When Au4Pd3 (space group Immm) is calculated with HSE06, the average volume per atom is 16 Å³/atom.
We ran r²SCAN on the (100) surface plane of tetragonal Ca4GeS5 (space group I4) (8.9 Å film) and found that its E_vac − E_VBM is 4.4 eV.
We ran r²SCAN on a neutral barium-site vacancy in hexagonal BaIrGa2 (space group P6_3/mmc) (32-atom cell) and found that its density of states within about 0.4 eV of the Fermi energy is 0.573 states/eV per atom.
We ran HSE12 on the (11-20) surface plane of rhombohedral KBiTe2 (space group R-3m) (9.0 Å film) and found that its electron affinity is 2.9 eV.